Computed values

| formula | symmetry | functional | remark | E_mix (ref. Ca2Pd2CuGe3 and Sr2Pd2CuGe3, both Amm2) [meV atom⁻¹] |
|---|---|---|---|---|
| SrCaPd2CuGe3 | P1 | vdW-DF2 | doubtful: it includes the strain energy of another functional's geometry | 5.421 |
| ordered Sr0.5Ca1.5Pd2CuGe3 | Cm, #8 | rev-vdW-DF2 | doubtful: it includes the strain energy of another functional's geometry | 2.503 |